DFT results

## W2MoSi6 in #21, (001) facet, 6.6-Å-thick slab
GGA-PBE results
remark: doubtful: it includes the strain energy of another functional's geometry
surface energy σ: 2.10 J m-2